TlCuPS3 (space group P21/c) was studied in r2SCAN, where its field gradient Vzz (Tl) equals -7.80 ×10²¹ V/m², its field gradient's asymmetry (Tl) equals 0.67, its field gradient Vzz (Cu) equals 9.98 ×10²¹ V/m², its field gradient's asymmetry (Cu) equals 0.13, its quadrupole coupling size (Cu) equals 53.1 MHz and its highest NQR line (Cu) equals 26.6 MHz.
Within r2SCAN, Ag3Au4Ga (space group I4/mmm) is found to have a field gradient Vzz (Ga) of -0.23 ×10²¹ V/m², a field gradient's asymmetry (Ga) of 0.00, a quadrupole coupling size (Ga) of 0.959 MHz and a highest NQR line (Ga) of 0.479 MHz.
Within r2SCAN+rVV10, Ba5P2 (space group C2/c) is found to have a field gradient Vzz (P) of -1.75 ×10²¹ V/m² and a field gradient's asymmetry (P) of 0.80.
Within r2SCAN, Li2PaMoO6 (space group P-1) is found to have a field gradient Vzz (Li) of 0.162 ×10²¹ V/m², a field gradient's asymmetry (Li) of 0.30, a quadrupole coupling size (Li) of 0.157 MHz, a highest NQR line (Li) of 0.079 MHz, a field gradient Vzz (Mo) of 4.19 ×10²¹ V/m² and a field gradient's asymmetry (Mo) of 0.46.